Computed values

Crystal, System, Functional, Remark, Computed band gap [eV]
a (001) superlattice of rock-salt MgO and BeO, "2 and 2 cation planes in turn, stress-free, space group P4/nmm", DD-PBE0 on r2SCAN+rVV10 geometries, "not checked against measurements; the rock-salt cell is probably only metastable; the structure is a saddle, not a minimum", 8.2